First-principles data

Compound & Space group & Theory & Result \\
\hline
PbMnCl6 & #15 & hybrid DFT (HSE06) & theoretical band gap 1.94 eV \\
La3GdHf4O14 & #166 & hybrid DFT (HSE06) & theoretical least direct gap 5.69 eV; theoretical band gap with spin-orbit coupling 5.54 eV \\
Ti6NiPd5 & #12 & DFT (r2SCAN) & nearest neighbours (Ti–Ni) 2.69 Å; nearest neighbours (Ti–Pd) 2.70 Å \\
Lu2HfIr3 & #123 & DFT (r2SCAN) & width of hyperbolic range 0.00 eV; mean interband ε2 from 800 to 2500 nm 35 \\
Ca2GeS4 & #4 & DFT (r2SCAN) & mean Bader basin volume (Ca) 13.8 Å³; mean Bader basin volume (Ge) 12.1 Å³; mean Bader basin volume (S) 30.5 Å³ \\
GeSbS & #52 & r²SCAN+rVV10 & nearest neighbours (Ge–S) 2.24 Å; nearest neighbours (Ge–Sb) 2.64 Å \\
Pd7Cu & #225 & DFT (r2SCAN) & log moment slope with log volume 3.92; hydrostatic bulk modulus 180 GPa \\
LiNiAcF6 & #149 & r²SCAN+U & electrons per atom (filled shells, Ni 3d) 8.1; band centre from the valence band top (filled shells, Ni 3d) -1.36 eV; electrons per atom (filled shells, Ac 6d) 0.8; band centre from the valence band top (filled shells, Ac 6d) -3.24 eV; electrons per atom (filled shells, Ac 5f) 0.4; band centre from the valence band top (filled shells, Ac 5f) -2.72 eV \\
Cr3Fe2Si2 & R3m & DFT (r2SCAN) & interband ε2 (3 eV) 23; interband ε2 (5 eV) 9.9 \\
Cs2MgCrBr6 & #12 & r²SCAN+U+rVV10 & field gradient Vzz (Cr) -7.71 ×10²¹ V/m²; field gradient's asymmetry (Cr) 0.01; quadrupole coupling size (Cr) 28.0 MHz; highest NQR line (Cr) 14.0 MHz \\
Rb2FeCrSe4 & #70 & r²SCAN+rVV10 & energy above hull 44 meV/atom; cohesive energy 3.62 eV/atom; density 4.21 g/cm³ \\
Ti3GaC & #12 & DFT (r2SCAN) & field gradient Vzz (Ga) 7.85 ×10²¹ V/m²; field gradient's asymmetry (Ga) 0.56; quadrupole coupling size (Ga) 32.5 MHz; highest NQR line (Ga) 17.0 MHz; field gradient Vzz (C) 0.27 ×10²¹ V/m²; field gradient's asymmetry (C) 0.43 \\